Simulation summary

Crystal, Space group, Functional, Single-crystal elastic constant C11 [GPa], Single-crystal elastic constant C12 [GPa], Single-crystal elastic constant C13 [GPa], Single-crystal elastic constant C22 [GPa], Single-crystal elastic constant C23 [GPa], Single-crystal elastic constant C33 [GPa]
La3Ga2Ge3, Cmcm, DFT (r2SCAN), 134, 38.9, 38.2, 122, 46.1, 138